a constant relaxation time in r²SCAN with spin-orbit coupling gives RbCuH2 in C2/c, No. 15 (temperature: 600, doping: 21) a thermopower at 600 K for electron doping of 10²¹ cm⁻³ within the constant scattering time approximation of -43 μV/K and a p-type Seebeck coefficient S (CRTA, p = 10²¹ cm⁻³, T = 600 K) of 167 μV/K.